Calculated properties

Task: estimate the transition-state theory on r²SCAN+rVV10 result for the reaction Hf(NEtMe)4 → C12H31HfN4* + H* (by C-H scission; Hf(NEtMe)4 = tetrakis(ethylmethylamido)hafnium) at a full inhibitor layer of trimethoxy(propyl)silane (bound by Si(nPr)(OMe)3 → SiC6H15O3* + ½ H2; 1.9 per nm²) on bare Ru(0001) (1.57 nm² cell, gas at 10 Pa) (remark: not checked against measurements; an unconfirmed saddle; assumes that the H is carried off; the inhibitors move aside, over an unknown barrier; with estimated vibrations).
Answer: log10 of the net rate per site in s⁻¹, ignoring competing reactions (150 °C) -7.6, log10 of the net rate per site in s⁻¹, ignoring competing reactions (250 °C) -7.5 and log10 of the net rate per site in s⁻¹, ignoring competing reactions (350 °C) -7.4